Simulation summary

## VCd₃ (space group #221)
DFT-r2SCAN results
Debye temperature from elastic constants: 218.9 K

## Pd4Ag5 (space group Immm), on the lattice of Pd4Cu5
DFT-PBEsol results
Debye temperature from elastic constants: 382.7 K